First-principles data

crystal; space group; case; functional; remark; result
CSi3O8; Cmmm; -; GGA-PBE; -; conduction-band effective mass 0.51 mₑ
Bi4 I4 S1 Se3; Pm; -; PBE0; -; calculated band gap 2.7 eV
Cd5Al3; F222; -; LDA; -; "mass per unit volume 7.117 g/cm3; mean nearest-neighbour (NN) spacing 2.835 Å; lattice parameter along the a axis 6.222 Å; lattice parameter b 8.422 Å; unit-cell edge length c 11.45 Å; average Cd-site bond length (12 nearest neighbors) 2.989 Å"
O6 Pb1 Sn1 Sr1 Zr1; P4/mmm; at 7.5 GPa; GGA-PBE; -; calculated lowest direct bandgap 2.820 eV
NbP; I41md; +2% uniaxial strain along [001]; LDA; -; "elastic strain energy 3.947 meV atom⁻¹; uniaxial stress (tension positive) 4.117 GPa"
Co1 Mn1 O8 W2; P2; -; CHGNet 0.3.0 (machine-learned potential); -; "polycrystalline shear modulus in the Voigt-Reuss-Hill approximation 34.72 GPa; Young's modulus (Voigt–Reuss–Hill average) 93.68 GPa; ν (Hill average) 0.349; longitudinal wave velocity of the polycrystalline aggregate 4.587 km/s; polycrystalline transverse sound velocity 2.209 km/s; elastic-constant Debye temperature TD 324.3 K"
H2 K1 Na1 O2; Pm; -; SevenNet-l3i5+D3(BJ) (machine-learned potential); without LO-TO splitting; top zone-centre optical mode 3721 cm-1
Gd1 La1 O2 S1; P3m1; -; MACE-MPA-0 (machine-learned potential); -; average volume per atom 19 Å³ per atom